Simulation summary

Cu2Al, (001) thin film, ca. 11 Å thick, outermost aluminum exchanged for silver by HISS => density of states within about 0.2 eV of the Fermi level 0.250 states/eV per atom
tetragonal Ti4Ru5Ga (space group P4/mmm, No. 123) by DFT-PBEsol => density of states within about 0.2 eV of the Fermi level 0.276 states/eV per atom, shear modulus (Hill average) 112.3 GPa, Young's modulus (Hill average) 290.1 GPa, elastic constant C11 424.1 GPa, elastic constant C12 137.4 GPa, elastic constant C13 134.8 GPa
monoclinic Sc3Te4(110) surface (space group C2/m, No. 12), film 7.8 angstroms in thickness by hybrid DFT (HSE06) => density of states within about 0.2 eV of the Fermi level 0.338 states/eV per atom
tetragonal Ta3VW4 (space group P4/mmm, No. 123) by DFT-PBEsol => density of states within about 0.2 eV of the Fermi level 0.727 states/eV per atom, shear modulus (Hill average) 75.22 GPa, Young's modulus (Hill average) 206.0 GPa, elastic constant C11 387.4 GPa, elastic constant C12 191.7 GPa, elastic constant C13 202.0 GPa
rhombohedral IrPt3Sb8(0001) surface (space group R-3, No. 148), film 11.2 angstroms in thickness by DFT (LDA) (remark: doubtful) => density of states within about 0.2 eV of the Fermi level 0.486 states/eV per atom
orthorhombic Ba2GaSe(100) surface (space group Cmcm, No. 63), film 9.4 angstroms in thickness by DFT (r2SCAN) => density of states within about 0.2 eV of the Fermi level 0.699 states/eV per atom
tetragonal Fe3Co2 (space group P4/mmm, No. 123) by DFT-PBEsol => density of states within about 0.2 eV of the Fermi level 0.616 states/eV per atom, spin polarisation near the Fermi level -34.61 %, largest spin moment on one atom 2.763 μB
YAu6Al (space group C2/m), (010) surface, 6.5 Å film by DFT (r2SCAN) => density of states within about 0.2 eV of the Fermi level 0.323 states/eV per atom
monoclinic AsP (space group P21/m, No. 11) by rVV10 => density of states within about 0.2 eV of the Fermi level 0.153 states/eV per atom, mean Fermi velocity 5.404 10⁵ m/s
Hf2Zr2TiN5 (space group I4mm), (110) surface, 4.5 Å film by DFT (r2SCAN) => density of states within about 0.2 eV of the Fermi level 0.467 states/eV per atom
rhombohedral Co4Pd2Ni (space group R3m, No. 160) by DFT-PBEsol => density of states within about 0.2 eV of the Fermi level 1.163 states/eV per atom, spin polarisation near the Fermi level -68.46 %, largest spin moment on one atom 1.857 μB
tetragonal Ca2YAg(110) surface (space group P4mm, No. 99), film 7.7 angstroms in thickness by DFT (r2SCAN) (remark: doubtful) => density of states within about 0.2 eV of the Fermi level 1.081 states/eV per atom
hexagonal Ti3In3Al2(10-10) surface (space group P-62m, No. 189), film 6.4 angstroms in thickness by AM05 => density of states within about 0.2 eV of the Fermi level 0.925 states/eV per atom
cubic ordered RuGe0.5Si0.5 (space group Fm-3m, No. 225) by DFT-PBEsol => density of states within about 0.2 eV of the Fermi level 0.176 states/eV per atom, mean Fermi velocity 8.568 10⁵ m/s, shear modulus (Hill average) 102.0 GPa, Young's modulus (Hill average) 270.2 GPa, elastic constant C11 485.1 GPa, elastic constant C12 143.2 GPa
tetragonal Mg3Pd2In(110) surface (space group P4/mmm, No. 123), film 4.4 angstroms in thickness by rev-vdW-DF2 => density of states within about 0.2 eV of the Fermi level 0.585 states/eV per atom
monoclinic Ti4MoBi(010) surface (space group C2/m, No. 12), film 3.4 angstroms in thickness by DFT (LDA) => density of states within about 0.2 eV of the Fermi level 1.747 states/eV per atom
orthorhombic PdZn5(010) surface (space group Cmmm, No. 65), film 11.5 angstroms in thickness by r²SCAN+SOC (remark: doubtful) => density of states within about 0.2 eV of the Fermi level 0.247 states/eV per atom
Ca2Ir2In, (100) thin film, thickness ≈ 10 Å, indices referred to the ordered cell, Y substituted for the outermost Ca by DFT-PBEsol => density of states within about 0.2 eV of the Fermi level 0.516 states/eV per atom
TiNiSb (space group F-43m), (110) surface, 12.5 Å film by vdW-DF-C09 => density of states within about 0.2 eV of the Fermi level 0.729 states/eV per atom
rhombohedral KRhF6(11-20) surface (space group R-3m, No. 166), film 11.3 angstroms in thickness by BLYP => density of states within about 0.2 eV of the Fermi level 0.842 states/eV per atom, spin polarisation near the Fermi level -99.99 %, largest spin moment on one atom 1.136 μB
Hf3RhCu2, (110) thin film, approximately 9 Å thick, {110} in cubic notation, with silver replacing the outermost copper by DFT (r2SCAN) => density of states within about 0.2 eV of the Fermi level 0.907 states/eV per atom
CoCuSn6 (space group R-3), (10-10) surface, 5.3 Å film by BEEF-vdW => density of states within about 0.2 eV of the Fermi level 0.742 states/eV per atom
orthorhombic NbNiSi(001) surface (space group Pnma, No. 62), film 7.0 angstroms in thickness by DFT-PBEsol => density of states within about 0.2 eV of the Fermi level 0.975 states/eV per atom
YAg8 (space group I4/mmm), (110) surface, 12.4 Å film by DFT (r2SCAN) => density of states within about 0.2 eV of the Fermi level 0.432 states/eV per atom